Computed values

crystal	case	functional	remark	result
H-containing amorphous SiOCN (11 at.% H, simulated as Si₄₀O₄₀N₁₈C₁₀H₁₄)	one NO molecule, at one cell's bottleneck, in a ring of 8 Si, 2 C, 1 N and 5 O atoms, centred 1.96 Å from the nearest atom of the undisturbed glass, closest contact N to H 2.33 Å, at the transition state	r2SCAN+rVV10	the glass is a bond-switching model; the search can miss sites where the gas takes an electron or reacts	ω_harm of the guest (highest mode, fixed host) 1920 cm^-1; 2nd highest harmonic eigenfrequency of the guest with the glass immobilised 280 cm^-1; 3rd highest harmonic normal-mode frequency of the gas species with the glass network fixed 240 cm^-1; 4th highest harmonic vibrational wavenumber of the guest in the rigid glass 220 cm^-1; 5th highest harmonic vibrational wavenumber of the guest in the rigid glass 130 cm^-1
amorphous InGaZnO4	one Kr atom, at one cell's lowest site, centred 2.27 Å from the nearest atom of the undisturbed glass, closest contact Kr to Zn 2.65 Å, at rest	r2SCAN+rVV10	a learned potential made the glass; bonds of the glass change	ω_harm of the guest (highest mode, fixed host) 170 cm^-1; 2nd highest harmonic eigenfrequency of the guest with the glass immobilised 130 cm^-1; 3rd highest harmonic normal-mode frequency of the gas species with the glass network fixed 110 cm^-1